DFT results

- Ni(001) in contact with MgTiO$_{3}$(10−14) (ilmenite structure): r2SCAN+rVV10 (remark: this method failed a lab check: a work of adhesion's change between two substrates) interface separation energy 1.61 J m-2, W$_{ad}$ (capped at 2γ_metal) 1.61 J m-2, contact angle 117 deg
- Nb$_{3}$Ga$_{2}$ contact on GaAs(110): r²SCAN energy per unit interface area 1.21 J m-2